Calculated properties

With HISS+SOC, we obtain for CScY (P2/m) (+2.4% uniaxial strain along [010], other dimensions held) a near-Fermi-level density of states (DOS, window half-width ≈ 0.2 eV) of 0.301 states/eV per atom, an elastic strain energy of 7.035 meV per atom and a uniaxial tensile stress (negative in compression) of 4.607 GPa.
Calculations on Ge7SSe5Te (R3m) with DFT-PBEsol yield an elastic stiffness c13 of 29.89 GPa, an elastic stiffness c33 of 56.41 GPa, an elastic stiffness c44 of 40.57 GPa, a νH of 0.225, a polycrystalline longitudinal elastic wave velocity vl of 4.024 km/s and a transverse acoustic velocity vT in polycrystalline form of 2.397 km/s.
Calculations on Br₃Ge₂I (P3̄m1) with r²SCAN+rVV10 yield a cell volume per atom of 30.9 Å3/atom.
Calculations on C₃TaTiW (P3m1) with DFT-PBEsol yield a near-Fermi-level density of states (DOS, window half-width ≈ 0.2 eV) of 0.354 states/eV per atom.
Calculations on PtS (P4₂/m) (-1.5% uniaxial strain along [110]) with GFN1-xTB (tight binding) yield a lowest optical phonon frequency at Γ (imaginary shown as negative) of 59.40 1/cm.
With rVV10, we obtain for O₄Si₃ (P2₁/c) an average first-shell bond length around the Si site of 1.815 Å.
In experiments on FeLaO3 (orthorhombic perovskite, Pnma), the saturation moment per atom is 0.0088 μB (single crystal, in a saturating field, weak ferromagnetic moment of canted antiferromagnet). With LAK, we obtain for rhombohedral FeLaO₃ a net spin moment of 1.00 μB/atom.
With PET-MAD-S 1.6 (machine-learned potential), we obtain for As₂GaIn₃N₂ (P3m1) a bulk modulus B0 of 87 GPa.
Calculations on layered hexagonal MgMoN₂ (+3% biaxial strain in the (0001) plane) with DFT (r2SCAN) yield an elastic strain energy of 35.91 meV per atom and an average in-plane stress (tensile positive) of 19.02 GPa.
Calculations on BrCl₂Cu₂HgI (P1) (+0.8% biaxial strain in the (001) plane) with DFT (r2SCAN) yield a calculated band-gap energy of 0.44 eV.
With DFT (r2SCAN), we obtain for N₂NbTa (P6̄) (on the lattice of TaWN2) a ρab (phonon-limited, 300 K) of 15.09 uOhm cm, an e-ph resistivity at 300 K (I ∥ c) of 13.86 uOhm cm, an electron-phonon interaction constant lambda of 0.120 and an electronic mean free path at T = 300 K of 30.35 nm.
With hybrid DFT (HSE06), we obtain for Ni₄Pt (I4/m) a net spin moment of 0.78 μB/atom.
With DFT (r2SCAN), we obtain for Al₂B₂GaN₅ (Imm2) (at 2 GPa) a calculated band-gap energy of 3.31 eV.
Calculations on CoLaY (Immm) (at 2 GPa) with DFT (r2SCAN) yield a lowest optical phonon frequency at Γ (imaginary shown as negative) of 55.37 1/cm.
With DFT-PBEsol, we obtain for O₃Sr₂Zn (Immm) (remark: without LO-TO splitting) a maximum zone-center phonon frequency (no LO-TO splitting) of 527 1/cm.
Calculations on Ag₂Cu₂Sn (I4mm) with DFT (LDA) (remark: doubtful: it relaxed to a cell whose proportions differ from the given one's by over 8%) yield a ΔHf of 0.10 eV per atom.
Calculations on HgSSeZn (R3m) (-1.5% biaxial strain in the (0001) plane, other dimensions held) with DFT (r2SCAN) (remark: without LO-TO splitting) yield a maximum zone-center phonon frequency (no LO-TO splitting) of 305 1/cm.
Calculations on As₃ScSe₆ (R3m) with r²SCAN0 yield a calculated direct band gap of 1.830 eV.
Calculations on HfZr2TiN4 (Cmmm) with DFT-PBEsol yield a bulk modulus B0 of 271 GPa.
With DFT (r2SCAN), we obtain for GeSi₃W₂ (P4mm) a ρab (phonon-limited, 300 K) of 15.10 uOhm cm, an e-ph resistivity at 300 K (I ∥ c) of 10.21 uOhm cm, an electron-phonon interaction constant lambda of 0.093 and an electronic mean free path at T = 300 K of 40.97 nm.
With DFT (r2SCAN), we obtain for BaO₆PbW (P312) (remark: without LO-TO splitting) a maximum zone-center phonon frequency (no LO-TO splitting) of 765 1/cm.
With SevenNet-0+D3(BJ) (machine-learned potential), we obtain for CdHgS₂ (I4̄2d) (+0.5% biaxial strain in the (100) plane) a cell volume per atom of 25.8 Å3/atom.
Calculations on CaMgSe₂ (R3m) with DFT-PBEsol yield an average electron effective mass of 0.73 mₑ.
With DFT-PBEsol, we obtain for CoMo₄P (I422) a cell volume per atom of 13.6 Å3/atom.